Computed values

W2C (Pbcn) (+1.6% uniaxial strain along [001]) was studied in DFT-PBEsol, where its DOS within ~0.4 eV of EF equals 0.468 states/eV per atom, its strain energy equals 3.909 meV/atom and its uniaxial stress σ (positive in tension) equals 6.489 GPa.

Within DFT-PBEsol, Ag2Cu7Sn3 (P3m1) is found to have a DOS within ~0.4 eV of EF of 0.234 states/eV per atom.